| compound | system | method | remark | result |
|---|---|---|---|---|
| gaseous Si(NH3)⁻ | in loosely held pieces, anion of: amminesilicon | ωB97M-V//ωB97X-D3(BJ) | - | ground state multiplicity M 4 |
| (101) surface of α-cristobalite SiO2 with 4.9 Q³ silanols per nm² | reaction O-SiH2I* + NH2 → O-SiHI* + NH3 (hydrogen abstraction by a radical; following O-H* + SiH2I2 → O-SiH2I* + HI; the grafted Si is bonded to one O of the surface), 1.63 nm² cell | r2SCAN+rVV10 | - | vacuum-referenced highest occupied level of the reacted slab once any volatile product has desorbed -5.68 eV; E_LUMO − E_vac of the slab after reaction, with any gaseous byproduct removed -3.44 eV; Δμz per cell (z outward, surface after the step minus surface before, any gaseous product removed) -0.04 e Å |
| clean (100) face of silicon with p(2×2)-ordered buckled dimers | band of the Mo-Cl stretch of Cl bonded to Mo (mixed with the motion of the slab's own bonds; one mode per cell) at the reacting site after the step MoO2Cl2 → MoO2Cl* + Cl*, 1.2 nm² cell | rev-vdW-DF2 | the product may have lower forms | mean bond distance of the stretching bonds 2.295 Å |
| 4H-silicon carbide | Ge_Si–Vac_C center, 4H polytype, charge -1, spin 1/2, on the hexagonal site of C and the hexagonal site of Si, about C1 symmetry, nucleus: Si with 4 C at 1.88 to 1.90 Å, 3.09 Å from the atom with the most spin | PBEsol on HSE06 geometries | the isotropic part lacks core polarization | ²⁹Si isotropic hyperfine coupling constant -31.6 MHz; anisotropic HF interaction constant b for ²⁹Si (defined by A∥ = a + 2b) -2.97 MHz |
| ionizing electron–molecule collision e + Mn(OH) → OH + Mn⁺ + 2e in the gas phase | - | B2GP-PLYP-D3(BJ)//ωB97X-D3(BJ) | not checked against measurements | thermochemical threshold Eth(0 K) 10.57 eV |
| atomic O adsorbed on fluorinated α-Al2O3(0001), with 5.1 terminal F and 5.1 bridging F per nm² | coverage 0.73 per nm² | ωB97M-V//r2SCAN+rVV10 | not checked against measurements; a bond of the surface opens | adsorption energy E_ads (negative = exothermic) -1.24 eV; ΔE_ads relative to ½ O2(g) 1.43 eV |
| the product complex of the gas-phase reaction Si(CH3)3(N(CH3)2) + HOSiH2OSiH2OH → Si(CH3)3(OSiH2OSiH2OH) + HN(CH3)2 | singlet; path: proton relay through the neighboring OH; second reactant: a molecular model of a pair of neighbouring silanols; surface modeled: silica | ωB97X-D3(BJ) | - | Si-O internuclear distance for the bond formed in going from reactants to products 1.67 Å; Si–O Mayer BO (bond made in the reaction) 1.00; H-N internuclear distance for the bond formed in going from reactants to products 1.02 Å; H–N Mayer BO (bond made in the reaction) 0.95; H-O internuclear distance for the bond formed in going from reactants to products 1.00 Å; H–O Mayer BO (bond made in the reaction) 0.85 |
| bare bixbyite Sc2O3(111) surface | reaction Sc* + 3 HCOOH(g) → Sc vacancy holding 3 H + Sc(HCOO)3(g) at a top Sc atom (originally bonded to 5 O), 1.67 nm² cell | rev-vdW-DF2//r2SCAN+rVV10 | r2SCAN+rVV10 missed its lab check on which materials etch; the last uptake includes an O atom's return to its site | overall reaction energy per removed atom -0.44 eV |